{"formula": "strontium zinc oxide Sr2ZnO3", "sg": "C2/c, monoclinic", "xc": "HSE06 (on a learned potential's structures, which DFT didn't relax again where its forces were small, with any size correction from that potential's own relaxations, and in HSE06's lattice)", "remark": "here with no correction for the supercell's size", "copper interstitial migration energy along the most favorable pathway (HSE06) [eV]": 0.84}
{"formula": "nickel gallium oxide Ni17Ga6O26", "sg": "P1, triclinic", "case": "ion: Cu, by: interstitial, directions: 1", "xc": "a search for hops corrected in HSE06 (with a learned potential, which alone relaxed some or all structures)", "copper interstitial migration energy along the most favorable pathway (HSE06) [eV]": 3.33}
{"formula": "MgHf(BO3)2", "sg": "R-3, rhombohedral", "case": "ion: Cu, by: interstitial, directions: 1", "xc": "a search for hops corrected in HSE06 (with a learned potential, which alone relaxed some or all structures)", "copper interstitial migration energy along the most favorable pathway (HSE06) [eV]": 0.49}
{"formula": "calcium magnesium vanadium oxide Ca4Mg5V6O24", "sg": "I4_122, tetragonal", "case": "ion: Cu, by: interstitial, directions: 1", "xc": "HSE06 (on a learned potential's structures, which DFT didn't relax again where its forces were small, with any size correction from that potential's own relaxations, and in HSE06's lattice)", "copper interstitial migration energy along the most favorable pathway (HSE06) [eV]": 2.23}
{"formula": "La5Al3Ge3O18", "sg": "P-1", "case": "ion: Cu, by: interstitial, directions: 1", "xc": "HSE06 (on a learned potential's structures, which DFT didn't relax again where its forces were small, with any size correction from that potential's own relaxations, and in HSE06's lattice)", "copper interstitial migration energy along the most favorable pathway (HSE06) [eV]": 5.91}
{"formula": "BeGa2O4", "sg": "Pnma", "case": "ion: Cu, by: interstitial, directions: 1", "xc": "HSE06 (on a learned potential's structures, which DFT didn't relax again where its forces were small, with any size correction from that potential's own relaxations, and in HSE06's lattice)", "copper interstitial migration energy along the most favorable pathway (HSE06) [eV]": 0.79}
{"formula": "nickel vanadium oxide Ni6V2O9", "sg": "P-1, triclinic", "xc": "HSE06 (on a learned potential's structures, which DFT didn't relax again where its forces were small, with any size correction from that potential's own relaxations, and in HSE06's lattice)", "copper interstitial migration energy along the most favorable pathway (HSE06) [eV]": 4.51}
{"formula": "calcium chromium oxide CaCr2O4", "sg": "Cmcm, orthorhombic", "case": "ion: Cu, by: interstitial, directions: 1", "xc": "HSE06 (on a learned potential's structures, which DFT didn't relax again where its forces were small, with any size correction from that potential's own relaxations, and in HSE06's lattice)", "copper interstitial migration energy along the most favorable pathway (HSE06) [eV]": 2.08}